Simulation summary

Crystal	Space group	System	Functional	Density of states within about 0.2 eV of the Fermi level [states/eV per atom]
CaCdSn2	P4/mmm, no. 123	(001) biaxial strain, ε = +1.2%	LDA	0.415